Crystal & Space group & Case & Theory & Remark & Result & expt. \\
\hline
NbWC & P4/nmm & - & rSCAN & - & V/N 13.1 Å3/atom & - \\
VScB$_4$ & P6/mmm, hexagonal & - & PET-MAD-S 1.6 (machine-learned potential) & - & formation energy per atom -0.89 eV per atom & - \\
TlIO$_3$ & R3m, rhombohedral & - & DFT (LDA) & - & V/N 16.5 Å3/atom & - \\
rock-salt CaO & - & (111) in-plane biaxial strain of -1% & AM05 & - & strain energy 2.090 meV per atom; average in-plane stress (tensile positive) -2.491 GPa & - \\
Sr$_2$SiSe$_5$ & Cm, monoclinic & in the Ba$_2$SiSe$_5$ lattice & DFT-HSE06 & - & theoretical electronic band gap 2.10 eV & - \\
NiV$_2$ & Fmmm, orthorhombic & (010) in-plane biaxial strain of -1% & DFT-r2SCAN & without LO-TO splitting & top zone-centre optical mode 303 1/cm & - \\
In$_4$As$_2$PSb & I$\bar{4}$, tetragonal & - & DFT-r2SCAN & - & lattice parameter along the a axis 6.170 Å; unit-cell parameter c 12.33 Å; crystallographic density D$_x$ 5.392 g/cm³; average distance from each atom to its closest neighbor 2.631 Å; shortest center-to-vertex distance in the In coordination polyhedron 2.589 Å; distance from indium to the furthest atom in its first coordination sphere 2.792 Å & - \\
GaHf$_2$O & P6$_3$/mmc, hexagonal & - & LAK & - & V/N 15.6 Å3/atom & - \\
SnPd$_2$AgAu$_2$ & P$\bar{4}$m2, tetragonal & - & PET-OMat-S (machine-learned potential) & - & lowest zone-centre optic mode frequency (negative when imaginary) 54.52 1/cm & - \\
Cu$_2$PtMn & I4/mmm, tetragonal & ε_[110] = +3%, uniaxial & DFT-HSE06 & - & V/N 13.9 Å3/atom & - \\
TaAgF$_6$ & R$\bar{3}$m, rhombohedral & - & DFT-HSE06 & - & theoretical lowest direct band-gap energy E$_{dir}$ 5.837 eV & - \\
CrB2 & R-3m & - & DFT-PBEsol & - & formation energy per atom -0.46 eV per atom & CrB2 (hexagonal, P6/mmm): formation enthalpy -30 kcal/mol \\